Simulation summary

3C-silicon carbide, Sr incorporated on the Si sublattice (Sr_{Si}), q = +2, S = 2/2, without phonon–carrier scattering, n_def = 1×10²⁰ cm⁻³ | HSE06 (partly with r2SCAN force constants) + T-matrix and Boltzmann transport (remark: the same calculation in r2SCAN missed its lab check on dopants that give free carriers; the defect's scattering is probably a little low; leaves out scattering by the defect's spin or reorientation; from a small supercell, whose images affect the defect strongly) | mean defect scattering rate of 2 THz phonons 4.0 ns⁻¹ | mean defect scattering rate of 3 THz phonons 470 ns⁻¹ | mean defect scattering rate of 4 THz phonons 130 ns⁻¹ | mean defect scattering rate of 6 THz phonons 55 ns⁻¹ | mean defect scattering rate of 8 THz phonons 130 ns⁻¹ | mean defect scattering rate of 12 THz phonons 110 ns⁻¹